Computed values

ωB97M-V//ωB97X-D3(BJ) predicts that the product complex of the gas-phase ligand exchange Cu(acac)2 + Si2H6 → CuH(acac) + CH3C(O)CHC(CH3)OSiH2SiH3 (doublet; acac: acetylacetonate) (remark: not checked against measurements) has an enthalpy at 298 K relative to the separated reactants of 50.1 kJ/mol.
r2SCAN-D4//ωB97X-D3(BJ) gives an intermediate of the gas-phase reaction Ru(C2H5)Cp(CO)2 + Si(OH)(CH3)(OSiH3)2 → Ru(OSi(CH3)(OSiH3)2)Cp(CO)2 + C2H6 (singlet, in which the incoming O or N is bound to a CO's carbon, off the path; second reactant: a molecular model of a silanol beside a methyl; surface modeled: a low-k organosilicate) (remark: not checked against measurements) an enthalpy at 298 K relative to the separated reactants of 52.9 kJ/mol.
PBE0-D3(BJ)//ωB97X-D3(BJ) (ωB97X-V for some structures) gives the product complex of the gas-phase oxygen transfer Ru(cymene) + N2O → RuO(cymene) + N2 (triplet; cymene: p-cymene) (remark: not checked against measurements) an enthalpy at 298 K relative to the separated reactants of -290.5 kJ/mol.
PW6B95-D3(BJ)//ωB97X-D3(BJ) gives the prereaction complex for the ligand exchange Ti(C2H5)F3(g) + Zn(C2H5)2(g) → Ti(C2H5)2F2(g) + Zn(C2H5)F(g) (in the singlet electronic state) (remark: not checked against measurements) an enthalpy at 298 K relative to the separated reactants of -21.3 kJ/mol.
r2SCAN-D4//ωB97X-D3(BJ) predicts that the product complex of the gas-phase ligand exchange Ru(acac)2(CO)2 + Al(CH3)3 → Ru(acac)(CH3)(CO)2 + Al(acac)(CH3)2 (singlet; acac: acetylacetonate) (remark: not checked against measurements) has an enthalpy at 298 K relative to the separated reactants of -165.6 kJ/mol.
ωB97M-V//ωB97X-D3(BJ) predicts that the product complex of the vapor-phase ligand redistribution Ru(CH3)F4 + Al(CH3)3 → Ru(CH3)2F3 + Al(CH3)2F (quartet state) (remark: not checked against measurements) has an enthalpy at 298 K relative to the separated reactants of -279.8 kJ/mol.
ωB97M-V//ωB97X-D3(BJ) (ωB97X-V for some structures) predicts that the product complex of the gas-phase abstraction Ni(acac)2 + NH2 → Ni(CH3C(O)CHC(CH2)O)(acac) + NH3 (quartet; acac: acetylacetonate) (remark: not checked against measurements; a ground state's spin is unsure) has an enthalpy at 298 K relative to the separated reactants of -126.8 kJ/mol.
PW6B95-D3(BJ)//ωB97X-D3(BJ) predicts that the pre-reactive complex in the gas-phase insertion reaction of MoCl4 with SiHCl to give Mo(SiHCl2)Cl3 (2S+1 = 3) (remark: not checked against measurements) has an enthalpy at 298 K relative to the separated reactants of -90.5 kJ/mol.
PW6B95-D3(BJ)//ωB97X-D3(BJ) gives the product complex of the vapor-phase ligand redistribution Hf(CH3O)(CH3)3 + Al(CH3)3 → Hf(CH3)4 + Al(CH3O)(CH3)2 (in the singlet electronic state) (remark: not checked against measurements) an enthalpy at 298 K relative to the separated reactants of -99.7 kJ/mol.
PW6B95-D3(BJ)//ωB97X-D3(BJ) gives the reactant complex of the gas-phase abstraction Ir(EtCp)(CO)2 + CH3 → Ir(cyclo[C(CH2CH2)CHCHCHCH])(CO)2 + CH4 (doublet) (remark: not checked against measurements) an enthalpy at 298 K relative to the separated reactants of -6.0 kJ/mol.
PW6B95-D3(BJ)//ωB97X-D3(BJ) gives the reactant complex of the gas-phase abstraction Rh(Me-amd)(CO)2 + Cl → Rh(CH3NC(CH3)NCH2)(CO)2 + HCl (doublet; Me-amd: N,N'-dimethylacetamidinate) (remark: not checked against measurements) an enthalpy at 298 K relative to the separated reactants of -176.9 kJ/mol.
ωB97M-V//ωB97X-D3(BJ) gives an intermediate of the gas-phase ligand exchange Ru(MeCp)2 + Al(CH3)3 → Ru(MeCp)(CH3) + Al(MeCp)(CH3)2 (singlet spin state, old bonds retained alongside the new) (remark: not checked against measurements) an enthalpy at 298 K relative to the separated reactants of 128.6 kJ/mol.
ωB97M-V//ωB97X-D3(BJ) gives the product complex of the gas-phase protolysis Ni(CH2CHCH2)Cp + PH3 → Ni(CH2CHCH2)(PH2) + CpH (in the singlet electronic state) (remark: not checked against measurements) an enthalpy at 298 K relative to the separated reactants of 30.3 kJ/mol.
PBE0-D3(BJ)//ωB97X-D3(BJ) gives the gas-phase O + Al(CH3)3 abstraction product complex before dissociation into Al(CH2)(CH3)2 and OH (2S+1 = 3) (remark: not checked against measurements) an enthalpy at 298 K relative to the separated reactants of -231.8 kJ/mol.
r2SCAN-D4//ωB97X-D3(BJ) predicts that the product complex of the gas-phase silylation Sc(N(CH3)2)3 + Si2H6 → Sc(N(CH3)2)2(SiH3) + SiH3N(CH3)2 (in the singlet electronic state) (remark: not checked against measurements) has an enthalpy at 298 K relative to the separated reactants of -70.7 kJ/mol.
ωB97M-V//ωB97X-D3(BJ) gives the pre-reaction complex of the gas-phase protolysis Rh(OH)Cl2 + H2O → Rh(OH)2Cl + HCl (in the singlet electronic state) (remark: not checked against measurements; a ground state's spin is unsure) an enthalpy at 298 K relative to the separated reactants of -96.0 kJ/mol.
r2SCAN-D4//ωB97X-D3(BJ) gives the product complex of the gas-phase abstraction Rh(Me-amd)(CO)2 + O → Rh(CH3NC(CH3)NCH2)(CO)2 + OH (triplet; Me-amd: N,N'-dimethylacetamidinate) (remark: not checked against measurements) an enthalpy at 298 K relative to the separated reactants of -195.9 kJ/mol.
PW6B95-D3(BJ)//ωB97X-D3(BJ) predicts that the reactant complex of the gas-phase ligand exchange InF3 + Ga(CH3)3 → In(CH3)F2 + Ga(CH3)2F (singlet) (remark: not checked against measurements) has an enthalpy at 298 K relative to the separated reactants of -62.5 kJ/mol.
ωB97M-V//ωB97X-D3(BJ) predicts that the reactant complex of the gas-phase oxidative addition TaHCp2 + SiH4 → TaH2(SiH3)Cp2 (2S+1 = 3) (remark: not checked against measurements; strong spin-orbit coupling is left out) has an enthalpy at 298 K relative to the separated reactants of -10.0 kJ/mol.
r2SCAN-D4//ωB97X-D3(BJ) predicts that the pre-reaction complex of the gas-phase protolysis Al(OH)Cl2 + H2O → Al(OH)2Cl + HCl (in the singlet electronic state) (remark: not checked against measurements) has an enthalpy at 298 K relative to the separated reactants of -108.3 kJ/mol.
PW6B95-D3(BJ)//ωB97X-D3(BJ) gives the product complex of the gas-phase abstraction Al(CH3CH(CH3)O)(CH3)2 + CF3 → Al(CH3CH(CH2)O)(CH3)2 + CHF3 (spin multiplicity 2) (remark: not checked against measurements) an enthalpy at 298 K relative to the separated reactants of -32.4 kJ/mol.
PW6B95-D3(BJ)//ωB97X-D3(BJ) gives the reactant complex of the gas-phase protolysis ReF6 + HN(CH3)2 → Re(N(CH3)2)F5 + HF (doublet) (remark: not checked against measurements; strong spin-orbit coupling is left out) an enthalpy at 298 K relative to the separated reactants of -82.9 kJ/mol.
PBE0-D3(BJ)//ωB97X-D3(BJ) gives the pre-reaction complex of the gas-phase protolysis Sn(OH)Cl + H2O → Sn(OH)2 + HCl (in the singlet electronic state) (remark: not checked against measurements) an enthalpy at 298 K relative to the separated reactants of -52.8 kJ/mol.
r2SCAN-D4//ωB97X-D3(BJ) gives the post-reactive complex for MoOF4 + SiH2Cl2 → MoO(SiHCl2)F3 + HF (silylation, gas phase) (in the singlet electronic state) (remark: not checked against measurements) an enthalpy at 298 K relative to the separated reactants of 78.7 kJ/mol.